GGA-PBEsol run on Cu2SiSe3 [Cc] finished: onset of strong absorption (10 per μm) = 1.268 eV, reflectance at 589 nm = 34.56 %, refractive index at 589 nm = 3.540, extinction coefficient at 589 nm = 1.014, refractive index at 193 nm = 2.107, extinction coefficient at 193 nm = 2.120
HSE run on TiZr₂C₂ [Immm, #71], +1% (001) biaxial strain finished: volume = 14.5 Å³ per atom
PET-OMat-S (machine-learned potential) run on InZrN₂ [P4/mmm, #123] finished: lowest optical phonon at the zone centre (negative if imaginary) = 116.4 cm⁻¹
GGA-PBEsol run on PtNi₆Au [P4/mmm, #123], -0.75% (001) biaxial strain finished: strain normal to the (001) plane = 0.917 %
HSEsol run on Al₃InS₄F₄ [P3m1, #156] finished: calculated smallest direct gap = 4.647 eV, hole mass (harmonic mean over directions) = 2.180 m_e
HSE run on MnCdZn2 [I4/mmm] (remark: doubtful: it includes the strain energy of another functional's geometry) finished: formation energy = 0.09 eV per atom
GGA-PBEsol run on ZrMnCoSn [F4̄3m, #216] finished: formation energy = -0.25 eV per atom
DFT-LDA run on PbHg4S3Se2 [C2/m] (remark: doubtful: it includes the strain energy of another functional's geometry) finished: formation energy = -0.37 eV per atom
SevenNet-0 (machine-learned potential) run on Ba6Zn5O15 [R32] (remark: without LO-TO splitting) finished: highest zone-center phonon = 446 cm⁻¹
GGA-PBEsol run on Ag2CdSiSe4 [I-42m] finished: shear modulus (Hill average) = 15.54 GPa, Young's modulus (Hill average) = 42.83 GPa, elastic constant C11 = 71.41 GPa, elastic constant C12 = 52.02 GPa, elastic constant C13 = 51.85 GPa
PET-OMAD-S (machine-learned potential) run on Pd5Ag [P4/mmm] finished: formation energy = 0.00 eV per atom
r2SCAN+rVV10 run on Nb3SnS5Se3 [P3m1], at 0.5 GPa finished: change in volume = -1.376 %
GGA-PBEsol run on CuCrO₂ (cuprous chromite) [P6₃/mmc, #194] finished: magnetic moment = 0.75 μB per atom
GGA-PBEsol run on Cs₂UI₆ [P3̄m1, #164] (remark: doubtful) finished: density of states within about 0.2 eV of the Fermi level = 1.192 states/eV per atom, spin polarisation near the Fermi level = 100 %
r²SCAN run on Ti4CoCu [P4/mmm], -1% biaxial strain in the (110) plane finished: volume = 14.7 Å³ per atom
HSE run on ScRuAl5 [P4/mmm] finished: density of states within about 0.2 eV of the Fermi level = 0.295 states/eV per atom, shear modulus (Hill average) = 71.89 GPa, Young's modulus (Hill average) = 176.6 GPa, elastic constant C11 = 217.1 GPa, elastic constant C12 = 32.45 GPa, elastic constant C13 = 71.48 GPa